When a substitutional Os impurity at the Ti site (Os$_{\mathrm{Ti}}$) in tetragonal STO in I4/mcm (charge +3, spin 1/2, about C1 symmetry, nucleus: Sr with 12 O at 2.67 to 2.89 Å, 3.45 Å from the atom with the most spin, mean of 2 alike) is calculated with HSE06 (remark: some of the distortion may be the host's own; the isotropic part lacks core polarization), the principal ⁸⁷Sr hyperfine value (smallest in size) is -0.68 MHz, the principal ⁸⁷Sr hyperfine value (middle in size) is -0.72 MHz and the principal ⁸⁷Sr hyperfine value (largest in size) is -1.37 MHz.